| formula | symmetry | theory | result |
|---|---|---|---|
| CMn2O6Se | Pmc21 | r2SCAN+U | density 4.25 g/cm³; energy above competing phases 44 meV/atom |
| CuGaHgI6 | C2 | r2SCAN+rVV10 | density 4.86 g/cm³; energy above competing phases 32 meV/atom; cohesive energy 2.23 eV/atom |